First-principles data

Task: estimate the RPBE result for interstitial O at the Σ5 (210)[001] STGB in CaF2-type NiSi2 (one segregated atom for every 1.30 nm² of boundary) (remark: not checked against measurements).
Answer: E_seg at the most stable site, relative to a bulk NiSi2 interstitial site (negative = bound) -1.78 eV